First-principles data

1. insertion reaction Nb(CH$_{3}$)$_{3}$Cl$_{2}$ + SiF$_{2}$ → Nb(SiF$_{2}$CH$_{3}$)(CH$_{3}$)$_{2}$Cl$_{2}$ in the gas phase: ωB97X-D3(BJ) d(Nb-C) for the reacting bond of reactant 1 2.13 Å, Mayer bond order of the first reactant's reacting niobium–carbon bond 1.13, net charge on the Nb atom in reactant 1 by Hirshfeld partitioning 0.79 e